Simulation summary

- lanthanum substituted on the hafnium site at the 180° domain wall on (010) in ferroelectric Pca2_1 Hf0.5Zr0.5O2, with the tetragonal pattern kept and the polar layers in register, cations ordered in planes that alternate along c, charge -1, defect at (0, 0, 0) of the non-polar parent's cell, one defect per 53 Å² of wall: LDA on r2SCAN+rVV10 geometries (remark: not checked against measurements; the wall slides freely from some places; uncorrected for its images' field, which can attract the wall) defect binding energy at the domain wall, where positive values favour binding 0.256 eV
- N_O defect at the head-to-tail 90° (011) domain wall in Pca21 HfO2, a twin that exchanges b and c, by the operation (a,c,b), charge -1, defect at (0.25, 0.75, 0.75) of the non-polar parent's cell, 3-fold O site, one defect per 74 Å² of wall: HSE06 on r2SCAN+rVV10 geometries (remark: not checked against measurements; the periodic cell distorts the wall's potential step; the wall slides freely from some places; uncorrected for its images' field, which can attract the wall) defect binding energy at the domain wall, where positive values favour binding 0.145 eV
- Sc_Al–Sc_Al complex at the 180° (10-10) DW in wurtzite-phase AlN, the zigzag inversion boundary IDB*, charge 0, defect at (0.333, 0.667, 0) and (-0.333, 0.333, 0.5) of the non-polar parent's cell, one defect per 93 Å² of wall: PBEsol on r2SCAN+rVV10 geometries (remark: not checked against measurements) defect binding energy at the domain wall, where positive values favour binding 0.066 eV, absolute difference in defect energy between the two domains 0.001 eV
- O vacancy at the 180° domain boundary on the (100) plane in polar Pca2₁ Hf0.5Zr0.5O2, with the tetragonal pattern reversed and the polar layers in register, cations ordered in planes that alternate along c, charge +1, defect at (0.25, 0.75, 0.25) of the non-polar parent's cell, 3-fold O site, one defect per 51 Å² of wall: LDA on r2SCAN+rVV10 geometries (remark: not checked against measurements; the wall doesn't stay at some places; the wall slides freely from some places; uncorrected for its images' field, which can attract the wall) defect binding energy at the domain wall, where positive values favour binding 0.534 eV
- vacancy of O at the head-to-tail 90° domain wall on (101) in tetragonal PbTiO3, charge +2, defect at (0, 0.5, 0.5) of the non-polar parent's cell, one defect per 89 Å² of wall: LDA on r2SCAN+rVV10 geometries (remark: not checked against measurements; the periodic cell distorts the wall's potential step; uncorrected for its images' field, which can attract the wall) defect binding energy at the domain wall, where positive values favour binding 0.055 eV, absolute difference in defect energy between the two domains 0.387 eV
- Sc_Ga–Sc_Ga complex at the 180° (10-10) DW in wurtzite-phase GaN, the zigzag inversion boundary IDB*, charge 0, defect at (0.333, 0.667, 0) and (-0.667, -0.333, 0) of the non-polar parent's cell, one defect per 99 Å² of wall: r2SCAN+rVV10 (remark: not checked against measurements) defect binding energy at the domain wall, where positive values favour binding 0.117 eV, absolute difference in defect energy between the two domains 0.000 eV
- O vacancy at the 180° domain boundary on the (100) plane in polar Pca2₁ HfO2, with the tetragonal pattern kept and the polar layers in register, charge +2, defect at (0.25, 0.25, 0.25) of the non-polar parent's cell, 4-fold O site, one defect per 51 Å² of wall: r2SCAN on r2SCAN+rVV10 geometries (remark: not checked against measurements; the fixed cell favours places midway through a step; uncorrected for its images' field, which can attract the wall) defect binding energy at the domain wall, where positive values favour binding 0.287 eV
- O dopant on the N sublattice at the (10-10)-plane 180° domain wall in wurtzite AlN, the zigzag inversion boundary IDB*, at +4% biaxial strain across the polar axis, charge +1, one defect per 94 Å² of wall: LDA on r2SCAN+rVV10 geometries (remark: not checked against measurements; uncorrected for its images' field, which can attract the wall) defect binding energy at the domain wall, where positive values favour binding 0.095 eV, absolute difference in defect energy between the two domains 0.000 eV
- Zr_Hf defect at the head-to-tail 90° (011) domain wall in Pca21 HfO2, a twin that exchanges b and c, by the operation (a,c,b), charge 0, defect at (0, 0, 0) of the non-polar parent's cell, one defect per 74 Å² of wall: r2SCAN on r2SCAN+rVV10 geometries (remark: not checked against measurements) defect binding energy at the domain wall, where positive values favour binding -0.001 eV, absolute difference in defect energy between the two domains 0.001 eV
- Mg substituting for Al paired with O substituting for N at the 180° domain wall on (11-20) in wurtzite AlN, the armchair inversion boundary, charge 0, defect at (0.333, 0.667, 0) and (0.333, 0.667, -0.5) of the non-polar parent's cell, one defect per 107 Å² of wall: r2SCAN+rVV10 (remark: not checked against measurements) defect binding energy at the domain wall, where positive values favour binding 0.072 eV, absolute difference in defect energy between the two domains 0.515 eV
- silicon substituted on the hafnium site at the 180° domain wall on (010) in ferroelectric Pca2_1 Hf0.5Zr0.5O2, with the tetragonal pattern kept and the polar layers in register, cations ordered in planes that alternate along c, at -2% biaxial strain across the polar axis, charge 0, defect at (0, 0, 0) of the non-polar parent's cell, one defect per 53 Å² of wall: r2SCAN on r2SCAN+rVV10 geometries (remark: not checked against measurements; the wall slides freely from some places) defect binding energy at the domain wall, where positive values favour binding 0.845 eV
- vacant N site at the (11-20)-oriented 180° domain wall in w-AlN, the armchair inversion boundary, charge +3, one defect per 107 Å² of wall: HSE06 on r2SCAN+rVV10 geometries (remark: not checked against measurements; uncorrected for its images' field, which can attract the wall) defect binding energy at the domain wall, where positive values favour binding 0.288 eV, absolute difference in defect energy between the two domains 0.000 eV
- Gd_Hf defect at the head-to-tail 90° (011) domain wall in Pca21 HfO2, a twin that exchanges b and c, by the operation (a,c,b), charge -1, defect at (0, 0, 0) of the non-polar parent's cell, one defect per 74 Å² of wall: LDA on r2SCAN+rVV10 geometries (remark: not checked against measurements; the periodic cell distorts the wall's potential step; the wall slides freely from some places; uncorrected for its images' field, which can attract the wall) defect binding energy at the domain wall, where positive values favour binding 0.048 eV
- Y dopant on the Ga sublattice at the (10-10)-plane 180° domain wall in wurtzite GaN, the zigzag inversion boundary IDB*, charge 0, one defect per 99 Å² of wall: r2SCAN+rVV10 (remark: not checked against measurements) defect binding energy at the domain wall, where positive values favour binding 0.155 eV, absolute difference in defect energy between the two domains 0.000 eV
- Nb in place of Hf at the 180° domain wall on (010) in polar orthorhombic (Pca21) HfO2, with the tetragonal pattern reversed and the polar layers in register, which is locally Pbca, charge +1, defect at (0, 0, 0) of the non-polar parent's cell, one defect per 53 Å² of wall: LDA on r2SCAN+rVV10 geometries (remark: not checked against measurements; uncorrected for its images' field, which can attract the wall) defect binding energy at the domain wall, where positive values favour binding -0.004 eV, absolute difference in defect energy between the two domains 0.000 eV
- O vacancy at the 180° domain boundary on the (010) plane in polar Pca2₁ ZrO2, with the tetragonal pattern reversed and the polar layers in register, which is locally Pbca, charge 0, defect at (0.25, 0.25, 0.25) of the non-polar parent's cell, 4-fold O site, one defect per 54 Å² of wall: LDA on r2SCAN+rVV10 geometries (remark: not checked against measurements) defect binding energy at the domain wall, where positive values favour binding 0.026 eV, absolute difference in defect energy between the two domains 0.001 eV
- complex of one Hf-site Al dopant and one O vacancy at the (011)-oriented head-to-tail 90° domain wall of polar orthorhombic HfO2 (Pca21), a twin that exchanges b and c, by the operation (a,c,b), charge +1, defect at (0, 0, 0) and (0.25, -0.25, -0.25) of the non-polar parent's cell, 3-fold O site, one defect per 74 Å² of wall: r2SCAN on r2SCAN+rVV10 geometries (remark: not checked against measurements; the periodic cell distorts the wall's potential step; the wall slides freely from some places; uncorrected for its images' field, which can attract the wall) defect binding energy at the domain wall, where positive values favour binding 0.857 eV
- Si dopant on the Al sublattice at the (21-30)-plane 180° domain wall in wurtzite AlN, an IDB* with a kink every 2½ cells, whose step moves those kinks, at +2% biaxial strain across the polar axis, charge +1, one defect per 82 Å² of wall: r2SCAN on r2SCAN+rVV10 geometries (remark: not checked against measurements; uncorrected for its images' field, which can attract the wall) defect binding energy at the domain wall, where positive values favour binding 0.082 eV, absolute difference in defect energy between the two domains 0.000 eV
- Fe in place of Ti paired with a vacancy of O at the 180° domain wall on (100) in tetragonal PbTiO3, with a and b clamped to SrTiO3, charge +1, defect at (0.5, 0.5, 0.5) and (0.5, 0, 0.5) of the non-polar parent's cell, one defect per 65 Å² of wall: PBEsol on r2SCAN+rVV10 geometries (remark: not checked against measurements; uncorrected for its images' field, which can attract the wall) defect binding energy at the domain wall, where positive values favour binding 0.259 eV, absolute difference in defect energy between the two domains 0.001 eV
- Be dopant on the Zn sublattice at the (21-30)-plane 180° domain wall in wurtzite ZnO, an IDB* with a kink every 2½ cells, whose step moves those kinks, charge 0, one defect per 89 Å² of wall: r2SCAN on r2SCAN+rVV10 geometries (remark: not checked against measurements) defect binding energy at the domain wall, where positive values favour binding 0.095 eV, absolute difference in defect energy between the two domains 0.000 eV
- lanthanum substituted on the zirconium site at the 180° domain wall on (100) in ferroelectric Pca2_1 ZrO2, with the tetragonal pattern kept and the polar layers in register, charge -1, defect at (0, 0, 0) of the non-polar parent's cell, one defect per 51 Å² of wall: HSE06 on r2SCAN+rVV10 geometries (remark: not checked against measurements; the wall slides freely from some places; the fixed cell favours places midway through a step; uncorrected for its images' field, which can attract the wall) defect binding energy at the domain wall, where positive values favour binding 0.155 eV
- Y in place of Zr paired with a vacancy of O at the 180° domain wall on (010) in polar orthorhombic (Pca21) ZrO2, with the tetragonal pattern kept and the polar layers in register, charge +1, defect at (0, 0, 0) and (-0.25, -0.25, -0.25) of the non-polar parent's cell, 3-fold O site, one defect per 54 Å² of wall: HSE06 on r2SCAN+rVV10 geometries (remark: not checked against measurements; the defect's form is only metastable; the wall slides freely from some places; uncorrected for its images' field, which can attract the wall) defect binding energy at the domain wall, where positive values favour binding 1.087 eV
- C dopant on the N sublattice at the (10-10)-plane 180° domain wall in wurtzite AlN, the zigzag inversion boundary IDB*, at -2% biaxial strain across the polar axis, charge -1, one defect per 92 Å² of wall: r2SCAN+rVV10 (remark: not checked against measurements; uncorrected for its images' field, which can attract the wall) defect binding energy at the domain wall, where positive values favour binding 0.041 eV, absolute difference in defect energy between the two domains 0.000 eV
- a proton bound to N at the 180° domain wall on (10-10) in wurtzite GaN, the zigzag inversion boundary IDB*, charge +1, one defect per 99 Å² of wall: r2SCAN+rVV10 (remark: not checked against measurements; uncorrected for its images' field, which can attract the wall) defect binding energy at the domain wall, where positive values favour binding 0.586 eV, absolute difference in defect energy between the two domains 0.000 eV
- B in place of Al at the 180° domain wall on (10-10) in wurtzite AlN, the zigzag inversion boundary IDB*, at +2% biaxial strain across the polar axis, charge 0, one defect per 93 Å² of wall: r2SCAN+rVV10 (remark: not checked against measurements) defect binding energy at the domain wall, where positive values favour binding 0.091 eV, absolute difference in defect energy between the two domains 0.000 eV
- La in place of Ba at the 180° domain wall on (100) in tetragonal BaTiO3, with a and b clamped to SrTiO3, charge +1, defect at (0, 0, 0) of the non-polar parent's cell, one defect per 65 Å² of wall: HSE06 on r2SCAN+rVV10 geometries (remark: not checked against measurements; the defect partly reverses its neighbours; uncorrected for its images' field, which can attract the wall) defect binding energy at the domain wall, where positive values favour binding 0.001 eV, absolute difference in defect energy between the two domains 0.000 eV
- Zn dopant on the Al sublattice at the (10-10)-plane 180° domain wall in wurtzite AlN, the zigzag inversion boundary IDB*, charge -1, one defect per 93 Å² of wall: r2SCAN+rVV10 (remark: not checked against measurements; uncorrected for its images' field, which can attract the wall) defect binding energy at the domain wall, where positive values favour binding 0.049 eV, absolute difference in defect energy between the two domains 0.000 eV
- Mg in place of Al at the 180° domain wall on (11-20) in wurtzite AlN, the armchair inversion boundary, charge -1, one defect per 107 Å² of wall: PBEsol on r2SCAN+rVV10 geometries (remark: not checked against measurements; uncorrected for its images' field, which can attract the wall) defect binding energy at the domain wall, where positive values favour binding 0.015 eV, absolute difference in defect energy between the two domains 0.000 eV
- Ca in place of Hf at the 180° domain wall on (010) in polar orthorhombic (Pca21) Hf0.5Zr0.5O2, with the tetragonal pattern reversed and the polar layers in register, which is locally Pbca, cations ordered in planes that alternate along c, charge -2, defect at (0, 0, 0) of the non-polar parent's cell, one defect per 53 Å² of wall: HSE06 on r2SCAN+rVV10 geometries (remark: not checked against measurements; uncorrected for its images' field, which can attract the wall) defect binding energy at the domain wall, where positive values favour binding 0.079 eV, absolute difference in defect energy between the two domains 0.001 eV
- substitutional B–Sc pair on Al sites at the 180° (11-20) domain wall of wurtzite AlN, the armchair inversion boundary, charge 0, defect at (0.333, 0.667, 0) and (-0.667, -0.333, 0) of the non-polar parent's cell, one defect per 107 Å² of wall: PBEsol on r2SCAN+rVV10 geometries (remark: not checked against measurements) defect binding energy at the domain wall, where positive values favour binding 0.233 eV, absolute difference in defect energy between the two domains 0.000 eV
- complex of one Hf-site Y dopant and one O vacancy at the (011)-oriented head-to-tail 90° domain wall of polar orthorhombic Hf0.5Zr0.5O2 (Pca21), a twin that exchanges b and c, by the operation (a,c,b), cations ordered in planes that alternate along a, charge +1, defect at (0, 0, 0) and (0.25, -0.25, -0.25) of the non-polar parent's cell, 3-fold O site, one defect per 75 Å² of wall: HSE06 on r2SCAN+rVV10 geometries (remark: not checked against measurements; the periodic cell distorts the wall's potential step; the wall slides freely from some places; uncorrected for its images' field, which can attract the wall) defect binding energy at the domain wall, where positive values favour binding 0.582 eV
- yttrium substituted on the hafnium site at the 180° domain wall on (010) in ferroelectric Pca2_1 HfO2, with the tetragonal pattern reversed and the polar layers in register, which is locally Pbca, at +1% biaxial strain across the polar axis, charge -1, defect at (0, 0, 0) of the non-polar parent's cell, one defect per 53 Å² of wall: r2SCAN+rVV10 (remark: not checked against measurements; uncorrected for its images' field, which can attract the wall) defect binding energy at the domain wall, where positive values favour binding 0.050 eV, absolute difference in defect energy between the two domains 0.000 eV